DFT results

CsCl-type ZnSc by r²SCAN → ρ_calc 4.96 g/cm^3, energy relative to competing phases -56 meV/atom, cohesive energy per atom 3.15 eV per atom, density of states at the Fermi level 0.75 per eV per atom
BiTbO3 (R3c, #161) by HSE06 → V/N 16.6 Å^3/atom